{"compound": "the reaction Rh(hfac)(CO)2* → Rh(hfac)(CO)* + CO* on Rh(111) precovered with 10.2 Si per nm²", "system": "1.57 nm² cell, hfac: hexafluoroacetylacetonate", "method": "RPBE//rev-vdW-DF2", "remark": "the surface itself rearranges; the barrier may be too high, as the path starts above the reactants' lowest state", "activation barrier from the adsorbed reactant [eV]": 0.75}
{"compound": "SiF3N(CH3)2* → N(CH3)2* + SiF3* on Co/Si-terminated CoSi2(110)", "method": "RPBE//rev-vdW-DF2", "remark": "a lower path, on which other bonds change too, may exist; the reactant is unbound in this method, so this means little", "activation barrier from the adsorbed reactant [eV]": 0.93}
{"compound": "CH3OH* → CH2OH* + H* on Mo(110) precovered with 12.5 CO/nm²", "system": "slab area 1.12 × 10⁻¹⁴ cm² per cell", "method": "r2SCAN+rVV10//rev-vdW-DF2", "remark": "the same calculation in rev-vdW-DF2 missed its lab check on clean surfaces' barriers", "activation barrier from the adsorbed reactant [eV]": 1.05, "reverse activation barrier from the separately adsorbed products [eV]": 0.99, "energy of the transition state relative to the gas-phase reactant [eV]": 0.11, "energy of the transition state less that on the clean surface, both relative to the gas [eV]": 0.36}
{"compound": "bond scission in adsorbed CH2C(CH2)NH2 yielding CH2C(CH2)NH* + H* on the Ni/Si termination of NiSi(010) (Miller indices for b < a < c)", "method": "r2SCAN+rVV10//rev-vdW-DF2", "remark": "the same calculation in rev-vdW-DF2 missed its lab check", "activation barrier from the adsorbed reactant [eV]": 0.87}
{"compound": "HN(CH3)2(ads) → N(CH3)2(ads) + H(ads) on Al-terminated Ni2Al3(10-11)", "method": "r2SCAN+rVV10//rev-vdW-DF2", "remark": "the same calculation in rev-vdW-DF2 missed its lab check", "activation barrier from the adsorbed reactant [eV]": 0.91, "energy of the transition state relative to the gas-phase reactant [eV]": -0.52}
{"compound": "reaction C2* → 2 C* on Ru/Si-terminated CsCl-type RuSi(110) precovered with 12.3 Si per nm²", "system": "slab area 0.97 × 10⁻¹⁴ cm² per cell", "method": "rev-vdW-DF2", "remark": "this method missed its lab check on clean surfaces' barriers; the surface itself rearranges; the saddle has no imaginary mode on a rigid slab", "activation barrier from the adsorbed reactant [eV]": 1.44}
{"compound": "reaction RuCp2* → Ru(Cp)* + (Cp)* on Ru(10-15) precovered with 11.8 H per nm²", "system": "slab area 1.69 × 10⁻¹⁴ cm² per cell", "method": "rev-vdW-DF2", "remark": "this method missed its lab check on clean surfaces' barriers; an adsorbate's ring lies on the surface, and has nearly left its metal", "activation barrier from the adsorbed reactant [eV]": 0.14}
{"compound": "the reaction Pt(CH3)(Cp)* → Pt(CH3)* + (Cp)* on Pt(111)", "method": "optB88-vdW//rev-vdW-DF2", "remark": "the same calculation in rev-vdW-DF2 missed its lab check; an adsorbate's ring lies on the surface, and has nearly left its metal; the saddle has no imaginary mode on a rigid slab", "activation barrier from the adsorbed reactant [eV]": 0.33}
{"compound": "reaction Co(iPr-amd)2* → Co(CH3CH(CH3)NC(CH3)NC(CH3)CH3)(iPr-amd)* + H* on Co/Si-terminated CoSi(100) precovered with 5.1 Cl per nm²", "system": "1.56 nm² cell, iPr-amd: N,N'-diisopropylacetamidinate", "method": "optB88-vdW//rev-vdW-DF2", "remark": "the same calculation in rev-vdW-DF2 missed its lab check on clean surfaces' barriers; includes a transfer of charge that depends on the cell, and is probably overstated", "activation barrier from the adsorbed reactant [eV]": 0.95}
{"compound": "reaction NiCp(NO)* → Ni(NO)* + (Cp)* on Al/Ni-terminated NiAl(110) precovered with 12.8 Al per nm²", "system": "slab area 0.94 × 10⁻¹⁴ cm² per cell", "method": "optB88-vdW//rev-vdW-DF2", "remark": "the same calculation in rev-vdW-DF2 missed its lab check on clean surfaces' barriers; the surface itself rearranges", "activation barrier from the adsorbed reactant [eV]": 0.01, "energy of the transition state relative to the gas-phase reactant [eV]": -3.57}
{"compound": "the reaction Hf(CH3O)(MeCp)2(NH3)* → Hf(CH3O)(MeCp)2(NH2)* + H* on Hf/N-terminated HfN(100)", "method": "rev-vdW-DF2", "remark": "this method missed its lab check", "activation barrier from the adsorbed reactant [eV]": 0.46}
{"compound": "dissociation of adsorbed CH2 into adsorbed CH and H on the Al/Ru-terminated RuAl(110) surface", "method": "rev-vdW-DF2", "remark": "this method missed its lab check", "activation barrier from the adsorbed reactant [eV]": 0.20}